- alpha-quartz SiO2 (P3221), C on O's site next to S on O's site, charge +1, spin 1/2, about C1 symmetry, nucleus: S with 1 C at 1.76 Å and 2 Si at 2.18 to 2.27 Å, part of the defect, 1.76 Å from the atom with the most spin: HSE06 (remark: the sign means little, as η is near 1) quadrupole coupling eQVzz/h of ³³S 23.9 MHz, field-gradient asymmetry η 0.95